{"formula": "Be2Zn3SSe4", "sg": "R3m", "case": "at 4 GPa", "xc": "r2SCAN0", "theoretical direct band gap [eV]": 4.284}